Formula; Case; Method; Remark; Zr 3d5/2 chemical shift referenced to the substrate's own Zr 3d5/2 line [eV]
(-111)-oriented monoclinic ZrO2 after surface hydroxylation (4.5 × 10¹⁴ OH/cm² in bridging sites); "surface Zr atom (bonded to 6 O and H; 1.3 Å below the adsorbate-free surface's top heavy atom) beside intact adsorbed SiH2I2, adsorbed at an areal density of 0.75/nm²"; HSE06 ΔSCF on r2SCAN+rVV10 geometries; "its lab check passed, but had no case like this; at best metastable, as a reacted form is lower; a bond of the surface opens; less sure for a transition metal in a compound"; 0.21